Simulation summary

1. Pb2BiSbO6 (space group R3): r2SCAN electronic permittivity by r2SCAN 6.03
2. Cs2KAs (space group P6_3/mmc): r2SCAN electronic permittivity by r2SCAN 6.63